First-principles data

## Zn4BAsO4 (I-4)
the Wannier-Mott model (on r2SCAN's masses and permittivity) results
Wannier-Mott exciton radius: 27.2 Å
exciton binding energy Eb (Wannier–Mott model): 0.041 eV

## LiBaCd3P3 (R3m)
the Wannier-Mott model (on r2SCAN's masses and permittivity) results
Wannier-Mott exciton radius: 50.4 Å
exciton binding energy Eb (Wannier–Mott model): 0.014 eV

## CsIn2AsS2 (P-4m2)
the Wannier-Mott model (on r2SCAN's masses and permittivity) results
Wannier-Mott exciton radius: 23.6 Å
exciton binding energy Eb (Wannier–Mott model): 0.050 eV

## Tl4HSCl3 (R3m)
the Wannier-Mott model (on r2SCAN's masses and permittivity) results
Wannier-Mott exciton radius: 7.8 Å
exciton binding energy Eb (Wannier–Mott model): 0.172 eV